First-principles data

r²SCAN run on SbSe3Y3 (space group No. 221) finished: V/N = 29.1 A^3/atom
r²SCAN run on Ga4NbO8 (space group No. 12) finished: V/N = 11.5 A^3/atom
r²SCAN run on O17Si5SrYb4 (space group No. 11) finished: V/N = 12.9 A^3/atom
r²SCAN run on CuCo3GaSe5 (space group C222) finished: V/N = 21.4 A^3/atom